Simulation summary

r2SCAN run on cubic RuTi (Pm-3m, cubic), N trapped at a vacancy of Ti, 1 Ru and 4 Ti around N, after a single Ru atom has migrated from its regular site to one normally occupied by Ti finished: nearest N–Ru separation = 2.01 angstrom, nearest N–Ti separation = 2.02 angstrom, off-centre distance of nitrogen from the closest ideal ruthenium site (vacated) = 1.32 angstrom